3C-SiC, under 12 GPa pressure; non-SCC DFTB (tight binding); enthalpy relative to the P63mc phase (form 1): -8.77 meV atom⁻¹